crystal  symmetry  case  method  result
Sn<sub>2</sub>IrRhBa  P4/nmm  -  SevenNet-l3i5 (machine-learned potential)  frequency of the lowest Γ-point optical mode (negative values denote imaginary frequencies) 35.76 cm⁻¹
Cu<sub>3</sub>La<sub>3</sub>Sb<sub>4</sub>  I-43d  under 6 GPa  GGA-PBEsol  theoretical lowest direct bandgap 0.336 eV
ZrNaPO<sub>5</sub>  C2/c  under biaxial strain of +1.2% in the (001) plane  HSE  theoretical lowest direct bandgap 5.905 eV; median ħω of optical transitions 11.96 eV
C<sub>10</sub>H<sub>12</sub>N<sub>4</sub>O<sub>5</sub>Se  P1  -  rVV10  cell volume per atom 9.4 Å^3/atom
germanium disulfide  P6<sub>3</sub>/mmc  -  r2SCAN-L  mean density of states in a window of roughly ±0.2 eV centred on E<sub>F</sub> 0.409 states/eV per atom
NiCoW<sub>2</sub>Nb<sub>4</sub>  R-3m  under biaxial strain of +2% in the (0001) plane  optPBE-vdW  magnetic moment per atom 0.11 μB/atom
Ta2Ni3  P4/nmm  +0.5% biaxial strain in the (001) plane  r²SCAN  cell volume per atom 13.6 Å^3/atom
NbCu  Pm-3m  -  SevenNet-l3i5 (machine-learned potential)  elastic constant C<sub>11</sub> 135.3 GPa; elastic constant C<sub>12</sub> 161.0 GPa; elastic constant C<sub>44</sub> 64.92 GPa
ZnLaSc<sub>4</sub>  Pmma  -  GGA-PBEsol  mean density of states in a window of roughly ±0.4 eV centred on E<sub>F</sub> 1.724 states/eV per atom
CuAgCo<sub>2</sub>  P4mm  -  HSE  mean density of states in a window of roughly ±0.2 eV centred on E<sub>F</sub> 0.267 states/eV per atom; spin polarisation near the Fermi level -22.41 %; largest single-site spin moment (m<sub>max</sub>) 2.161 μ_B
CaGe4O9  C2  -  r²SCAN  cell volume per atom 12.2 Å^3/atom
monoclinic Rb2Al2BiAsH2  Pm, no. 6  -  r²SCAN  cell volume per atom 26.0 Å^3/atom
Hg<sub>2</sub>CdMgTe<sub>4</sub>  Pmm2  -  PET-OMAD-S (machine-learned potential)  VRH shear modulus G 9.49 GPa; aggregate Young's modulus Y (VRH) 26.24 GPa; Poisson's ratio ν<sub>H</sub> in the Hill approximation 0.383; polycrystalline longitudinal elastic wave velocity v<sub>l</sub> 2.804 km s⁻¹; polycrystalline transverse sound velocity 1.221 km s⁻¹; Debye temperature from elastic constants 126.5 K
Pd<sub>2</sub>KCs<sub>3</sub>H<sub>4</sub>  Amm2  at the lattice parameters of Cs<sub>3</sub>RbPd<sub>2</sub>H<sub>4</sub>  PET-MAD-S 1.6+D3(BJ) (machine-learned potential)  bulk modulus 15 GPa
Cu<sub>2</sub>CaTe<sub>2</sub>  P-3m1  -  GGA-PBEsol  cell volume per atom 23.0 Å^3/atom
VRu<sub>2</sub>O<sub>6</sub>  P-42<sub>1</sub>m  -  GGA-PBEsol  heat of formation -1.57 eV/atom